Simulation summary

1. Ag₂Cl₄Zn in No. 82, Au_Zn, site fraction 1/5: HSE (remark: doubtful: it includes the strain energy of another functional's geometry) substitution energy 4.17 eV
2. Ba₂Cu₆P₃ in No. 189, La_Ba, site fraction 1/6: LDA (remark: doubtful: it includes the strain energy of another functional's geometry) substitution energy -0.72 eV
3. Al₂BaLaO₆ in No. 225, K_La, site fraction 1/4: HSE substitution energy 9.93 eV
4. RhTi₅ in No. 123, vanadium at the Ti position (next to 1 Rh and 12 Ti), site fraction 1/20: GGA-PBEsol substitution energy 0.16 eV
5. Ge₃Ru₄Ti in No. 139, Sc_Ti, site fraction 1/4: vdW-DF3-opt2 substitution energy -0.06 eV
6. Ti8O15 in P-1, N substituting for O (site 14 of 15), 1 in 30: LDA (remark: doubtful: it includes the strain energy of another functional's geometry) substitution energy 2.69 eV
7. Al₆Rh₅Ru in No. 71, Ge_Al (next to 6 Rh and 2 Ru), site fraction 1/12: r²SCAN (remark: doubtful) substitution energy 1.73 eV
8. indium monotelluride in No. 225, Be_In, site fraction 1/16: HSE substitution energy 0.80 eV
9. MoSe₄Sn, Te_Se (next to 2 Mo and 1 Sn) in a sheet, site fraction 1/24: r²SCAN substitution energy 0.45 eV
10. δ-Al₃Pd₂ in No. 164, Ni_Al (11-fold site), site fraction 1/27: PET-OMat-S (machine-learned potential) substitution energy 1.41 eV
11. magnesium sesquicarbide in No. 12, Zn_Mg, site fraction 1/24: r2SCAN+SOC substitution energy 1.64 eV
12. full-Heusler Co₂GaMn, Fe_Co, site fraction 1/16: r²SCAN substitution energy 0.59 eV
13. Mg2Si in Pnma, Al substituting for Si, 1 in 16: HSE substitution energy 0.99 eV
14. LN-type zinc metatitanate, Mo_Zn, site fraction 1/8: mBEEF (remark: doubtful: it includes the strain energy of another functional's geometry) substitution energy 1.22 eV
15. Bi₂SSb₂Te₅ in No. 8, I_Te (site 5 of 5), site fraction 1/15: LDA (remark: doubtful: it includes the strain energy of another functional's geometry) substitution energy -0.48 eV
16. Br₃CsIn in No. 148, Ge_In (site 1 of 2), site fraction 1/6: r2SCAN+D3(BJ)-ATM substitution energy 1.45 eV